| Compound | Space group | System | Functional | Remark | Result |
|---|---|---|---|---|---|
| MgTiPt6 | P4/mmm | - | DFT (PBEsol) | - | formation energy -0.79 eV per atom |
| Ga5N2PAs2 | R3m | - | MS0 | - | density of states within about 0.2 eV of the Fermi level 0.054 states/eV per atom |
| GaAl4BAs6 | P3m1 | - | hybrid DFT (HSE06) | - | calculated smallest direct gap 0.911 eV |
| RuGaCl6 | R-3 | - | DFT (PBEsol) | - | formation energy -0.77 eV per atom |
| Rh5Ni3 | Cmmm | - | MACE-MPA-0 (machine-learned potential) | without LO-TO splitting | highest zone-center phonon frequency 215 cm⁻¹ |
| BaLaCuS3 | Cmcm | - | mBEEF | - | calculated smallest direct gap 1.989 eV |
| Lu4ScCd5 | P4/mmm | - | PET-OMat-S (machine-learned potential) | - | formation energy -0.30 eV per atom |
| NbVRu3Si2 | R3m | +3% biaxial strain in the (0001) plane, other dimensions held | AM05 | - | density of states within about 0.2 eV of the Fermi level 0.120 states/eV per atom |
| Ga4S4SeTe | C2/m | at 6 GPa | DFT (LDA) | - | density of states within about 0.2 eV of the Fermi level 0.400 states/eV per atom |
| In4Al3As4P3 | R3m | at 1.5 GPa | DFT (r2SCAN) | - | calculated smallest direct gap 1.034 eV |
| In3Ga4AlAs8 | Pm | -1% biaxial strain in the (010) plane | GW (G0W0@r2SCAN) | - | calculated smallest direct gap 0.862 eV |
| Mg4Ce2PtCu | Amm2 | +3.38% shear strain between [100] and [010] | DFT (PBEsol) | - | net magnetic moment 0.21 μB per atom |
| SbGaO3 | R3m | - | DFT (LDA) | - | calculated band gap 2.29 eV |
| NaLa2TaO6 | P21/c | +1.6% biaxial strain in the (100) plane | DFT (PBEsol) | - | energy relative to the unstrained cell 3.999 meV/atom; mean in-plane stress, positive in tension 3.104 GPa |
| AuCl3 | P21/c | at 4 GPa | r2SCAN+D3(BJ) | doubtful | hole mass (harmonic mean over directions) 1.543 m_e |
| YNi2 | Fd-3m | - | WC | - | density of states within about 0.2 eV of the Fermi level 0.517 states/eV per atom |
| RuCu3Ga5 | I-4m2 | at 20 GPa | DFT (r2SCAN) | - | lattice constant a 3.763 Å; lattice constant c 17.33 Å; density 8.668 g/cm³; mean distance to the nearest neighbour 2.331 Å; shortest distance from Ga to its first shell of neighbours 2.300 Å; longest distance from Ga to its first shell of neighbours 2.967 Å |
| C9H5N | P-1 | - | r2SCAN+rVV10 | - | calculated smallest direct gap 3.138 eV |
| TaRh | P4/nmm | - | DFT (r2SCAN) | - | density 14.71 g/cm³; mean distance to the nearest neighbour 2.615 Å; lattice constant a 3.260 Å; lattice constant c 6.029 Å; mean distance from the Rh site to its 14 nearest neighbours 2.932 Å |
| Ga2B4As3Sb3 | P3m1 | - | DFT (r2SCAN) | - | mean electron effective mass 0.16 electron masses |
| Sc4BiSe3 | Pmmm | - | hybrid DFT (HSE06) | - | volume 21.8 Å³ per atom |
| NiPdIn2 | Pmmm | P4/mmm order | optB86b-vdW | - | calculated band gap 0.00 eV |
| MnFe4Pt3Pd4 | Pmmm | on the lattice of MnFe4Pt3Ni4 | MACE-MPA-0 (machine-learned potential) | - | bulk modulus 295 GPa |
| Mg2AlBiO6 | R3 | - | r2SCAN+rVV10 | doubtful | hole mass (harmonic mean over directions) 2.119 m_e |
| HfRh5 | Cmmm | - | PET-OMAD-S (machine-learned potential) | - | shear modulus (Hill average) 128.6 GPa; Young's modulus (Hill average) 327.0 GPa; Poisson's ratio (Hill average) 0.272; longitudinal speed of sound in a polycrystal 5.538 km/s; transverse speed of sound in a polycrystal 3.101 km/s; elastic Debye temperature 422.9 K |
| FeCoPd4Pt10 | C2/m | - | DFT (PBEsol) | - | mean distance from the Pt site to its first shell of neighbours 2.709 Å |
| BaZrS4 | C2/c | on the lattice of BaTiS4 | DFT (r2SCAN) | doubtful | hole mass (harmonic mean over directions) 1.291 m_e |
| TiSiC2 | Pmm2 | - | r2SCAN+rVV10 | doubtful | mean Fermi velocity 5.137 10⁵ m/s |
| Zr2SnSSe5 | P3m1 | - | r2SCAN+D3(BJ) | - | formation energy -1.25 eV per atom |
| CaPd5AlGa | Cmmm | - | OFR2 | doubtful: it includes the strain energy of another functional's geometry | energy relative to the I4mm order -0.187 meV/atom |
| Ir5Ni3 | I-4m2 | -0.8% biaxial strain in the (001) plane | HISS+SOC | - | density of states within about 0.2 eV of the Fermi level 0.811 states/eV per atom |
| LiTiIrSn | F-43m | on the lattice of LiHfIrSn | hybrid DFT (HSE06) | - | calculated band gap 1.70 eV |